DFT results

Sm₂Zn₁₇ in No. 166 by r²SCAN -> plasma energy 4.30 eV, vF,rms 7.48 ×10⁵ m/s, ρλ 20.5 ×10⁻¹⁶ Ω m², minimum plasma frequency 4.23 eV, max. plasma freq. 4.44 eV, product of bulk resistivity and mean free path (ρ0λ) along the optimal axis 19.8 ×10⁻¹⁶ Ω m²
LaCo₂Ge in No. 194 by r²SCAN -> plasma energy 3.99 eV, vF,rms 3.68 ×10⁵ m/s, ρλ 13.6 ×10⁻¹⁶ Ω m², minimum plasma frequency 3.63 eV, max. plasma freq. 4.17 eV, product of bulk resistivity and mean free path (ρ0λ) along the optimal axis 12.6 ×10⁻¹⁶ Ω m²
Y₂FeRh₂Ir₂B₄ in No. 69 by r²SCAN -> plasma energy 2.89 eV, vF,rms 4.88 ×10⁵ m/s, ρλ 29.8 ×10⁻¹⁶ Ω m², minimum plasma frequency 2.80 eV, max. plasma freq. 2.99 eV, product of bulk resistivity and mean free path (ρ0λ) along the optimal axis 29.3 ×10⁻¹⁶ Ω m²
Mn₆C₂N in No. 162 by r²SCAN -> plasma energy 3.19 eV, vF,rms 2.75 ×10⁵ m/s, ρλ 15.0 ×10⁻¹⁶ Ω m², minimum plasma frequency 3.14 eV, max. plasma freq. 3.28 eV, product of bulk resistivity and mean free path (ρ0λ) along the optimal axis 13.0 ×10⁻¹⁶ Ω m²
Mg₂NiAuN in No. 123 by r²SCAN -> plasma energy 3.00 eV, vF,rms 5.30 ×10⁵ m/s, ρλ 32.8 ×10⁻¹⁶ Ω m², minimum plasma frequency 2.82 eV, max. plasma freq. 3.33 eV, product of bulk resistivity and mean free path (ρ0λ) along the optimal axis 22.5 ×10⁻¹⁶ Ω m²
FeTa₄S₈ in No. 194 by r²SCAN -> plasma energy 1.74 eV, vF,rms 2.40 ×10⁵ m/s, ρλ 41.1 ×10⁻¹⁶ Ω m², minimum plasma frequency 1.41 eV, max. plasma freq. 1.89 eV, product of bulk resistivity and mean free path (ρ0λ) along the optimal axis 34.8 ×10⁻¹⁶ Ω m²
Sr₂NiZn₄Ga₃ in No. 115 by r²SCAN -> plasma energy 4.74 eV, vF,rms 6.55 ×10⁵ m/s, ρλ 14.8 ×10⁻¹⁶ Ω m², minimum plasma frequency 3.39 eV, max. plasma freq. 5.28 eV, product of bulk resistivity and mean free path (ρ0λ) along the optimal axis 11.8 ×10⁻¹⁶ Ω m²
Zr2Al3 in P4/m by r²SCAN -> plasma energy 3.39 eV, vF,rms 4.04 ×10⁵ m/s, ρλ 18.2 ×10⁻¹⁶ Ω m², minimum plasma frequency 3.13 eV, max. plasma freq. 3.52 eV, product of bulk resistivity and mean free path (ρ0λ) along the optimal axis 17.8 ×10⁻¹⁶ Ω m²
TiV2 in P63/mmc by r²SCAN -> plasma energy 2.59 eV, vF,rms 1.67 ×10⁵ m/s, ρλ 13.4 ×10⁻¹⁶ Ω m², minimum plasma frequency 2.11 eV, max. plasma freq. 2.80 eV, product of bulk resistivity and mean free path (ρ0λ) along the optimal axis 11.4 ×10⁻¹⁶ Ω m²
HfRhPd₂ in No. 123 by r²SCAN -> plasma energy 4.28 eV, vF,rms 3.79 ×10⁵ m/s, ρλ 11.7 ×10⁻¹⁶ Ω m², minimum plasma frequency 4.00 eV, max. plasma freq. 4.79 eV, product of bulk resistivity and mean free path (ρ0λ) along the optimal axis 8.78 ×10⁻¹⁶ Ω m²
Sc2CuSb4 in P-4m2 by r²SCAN -> plasma energy 5.15 eV, vF,rms 8.13 ×10⁵ m/s, ρλ 16.2 ×10⁻¹⁶ Ω m², minimum plasma frequency 2.60 eV, max. plasma freq. 6.03 eV, product of bulk resistivity and mean free path (ρ0λ) along the optimal axis 12.2 ×10⁻¹⁶ Ω m²
Tm₂Rh₃Ge₅ in No. 15 by r²SCAN -> plasma energy 2.60 eV, vF,rms 3.43 ×10⁵ m/s, ρλ 27.6 ×10⁻¹⁶ Ω m², minimum plasma frequency 2.33 eV, max. plasma freq. 2.81 eV, product of bulk resistivity and mean free path (ρ0λ) along the optimal axis 24.5 ×10⁻¹⁶ Ω m²
Fe₃Ge in No. 225 by r²SCAN -> plasma energy 6.16 eV, vF,rms 5.01 ×10⁵ m/s, ρλ 8.09 ×10⁻¹⁶ Ω m², transport spin polarization Pt 69 %
Sc₆Bi₂As in No. 189 by r²SCAN -> plasma energy 1.30 eV, vF,rms 1.74 ×10⁵ m/s, ρλ 53.5 ×10⁻¹⁶ Ω m², minimum plasma frequency 1.24 eV, max. plasma freq. 1.42 eV, product of bulk resistivity and mean free path (ρ0λ) along the optimal axis 48.3 ×10⁻¹⁶ Ω m²
Y3InO in P63/mmc by r²SCAN -> plasma energy 2.69 eV, vF,rms 3.56 ×10⁵ m/s, ρλ 26.3 ×10⁻¹⁶ Ω m², minimum plasma frequency 2.50 eV, max. plasma freq. 2.79 eV, product of bulk resistivity and mean free path (ρ0λ) along the optimal axis 24.6 ×10⁻¹⁶ Ω m²
Zr₂SiAs₃ in No. 115 by r²SCAN -> plasma energy 3.72 eV, vF,rms 6.11 ×10⁵ m/s, ρλ 23.5 ×10⁻¹⁶ Ω m², minimum plasma frequency 1.66 eV, max. plasma freq. 4.40 eV, product of bulk resistivity and mean free path (ρ0λ) along the optimal axis 17.2 ×10⁻¹⁶ Ω m²
Sr₂Ni₅Cu₅ in No. 47 by r²SCAN -> plasma energy 3.66 eV, vF,rms 3.60 ×10⁵ m/s, ρλ 15.0 ×10⁻¹⁶ Ω m², minimum plasma frequency 3.36 eV, max. plasma freq. 3.85 eV, product of bulk resistivity and mean free path (ρ0λ) along the optimal axis 13.6 ×10⁻¹⁶ Ω m²
Au₃Zn₂In₂ in No. 12 by r²SCAN -> plasma energy 7.32 eV, vF,rms 11.6 ×10⁵ m/s, ρλ 11.1 ×10⁻¹⁶ Ω m², minimum plasma frequency 6.50 eV, max. plasma freq. 7.83 eV, product of bulk resistivity and mean free path (ρ0λ) along the optimal axis 10.2 ×10⁻¹⁶ Ω m²
Ni7Pt3 in Pmm2 by r²SCAN -> plasma energy 5.75 eV, vF,rms 3.79 ×10⁵ m/s, ρλ 7.37 ×10⁻¹⁶ Ω m², minimum plasma frequency 5.16 eV, max. plasma freq. 6.59 eV, product of bulk resistivity and mean free path (ρ0λ) along the optimal axis 5.38 ×10⁻¹⁶ Ω m²
MoGaGe in No. 43 by r²SCAN -> plasma energy 3.44 eV, vF,rms 3.45 ×10⁵ m/s, ρλ 15.1 ×10⁻¹⁶ Ω m², minimum plasma frequency 3.37 eV, max. plasma freq. 3.55 eV, product of bulk resistivity and mean free path (ρ0λ) along the optimal axis 14.8 ×10⁻¹⁶ Ω m²
Sr2Ag5Zn5 in Pmmm by r²SCAN -> plasma energy 6.09 eV, vF,rms 8.60 ×10⁵ m/s, ρλ 12.3 ×10⁻¹⁶ Ω m², minimum plasma frequency 5.14 eV, max. plasma freq. 7.06 eV, product of bulk resistivity and mean free path (ρ0λ) along the optimal axis 9.85 ×10⁻¹⁶ Ω m²
Y₄GeSe₃ in No. 139 by r²SCAN -> plasma energy 4.36 eV, vF,rms 7.31 ×10⁵ m/s, ρλ 19.4 ×10⁻¹⁶ Ω m², minimum plasma frequency 3.85 eV, max. plasma freq. 4.60 eV, product of bulk resistivity and mean free path (ρ0λ) along the optimal axis 17.8 ×10⁻¹⁶ Ω m²
CrAu₃ in No. 59 by r²SCAN -> plasma energy 3.64 eV, vF,rms 5.69 ×10⁵ m/s, ρλ 22.6 ×10⁻¹⁶ Ω m², minimum plasma frequency 3.37 eV, max. plasma freq. 3.94 eV, product of bulk resistivity and mean free path (ρ0λ) along the optimal axis 19.5 ×10⁻¹⁶ Ω m²
BaPdCuGa2 in P4/nmm by r²SCAN -> plasma energy 4.53 eV, vF,rms 6.05 ×10⁵ m/s, ρλ 15.6 ×10⁻¹⁶ Ω m², minimum plasma frequency 3.18 eV, max. plasma freq. 5.07 eV, product of bulk resistivity and mean free path (ρ0λ) along the optimal axis 12.5 ×10⁻¹⁶ Ω m²